crystal	symmetry	system	functional	remark	surface formation energy [J/m^2]
YB2C	Pbam	(010) surface, 3.4 Å film	optB86b-vdW	doubtful: it includes the strain energy of another functional's geometry	2.70
(0 1 0) YSc₅P₆ surface	C2/m	5.6 Å thick layer	DFT-HSE06	doubtful: it includes the strain energy of another functional's geometry	1.81
(0 0 1) Y₂PbTe₄ surface	C2/m	6.8 Å thick layer	DFT-PBEsol	-	0.55
FeCu2Al4	R-3m	(0001) surface, 13.2 Å film	PBEsol+SOC	doubtful	1.61
(1 1 0) BaMgGe surface	P2₁3	15.3 Å thick layer	DFT-HSE06	-	0.59
(1 0 0) ScAuAg surface	P4/nmm	8.8 Å thick layer	PET-OMat-S (machine-learned potential)	-	1.42
(1 0 0) BaAu₂Ga₂ surface	I4/mmm	9.1 Å thick layer	DFT-r2SCAN	-	0.80
(112̄0) Sc₄NiCu₂Ga surface	R3̄m	4.5 Å thick layer	PET-OMat-S (machine-learned potential)	-	1.11